Computed values

| formula | space group | method | remark | energy relative to the P2/m phase [meV atom⁻¹] |
|---|---|---|---|---|
| calcium titanium sulfide CaTi2S4 | Imma, no. 74 | r²SCAN | doubtful: it includes the strain energy of another functional's geometry | 148.1 |
| ordered In0.75Ga0.25N | P63mc, no. 186 | r²SCAN+D4 | doubtful: it includes the strain energy of another functional's geometry | -272.4 |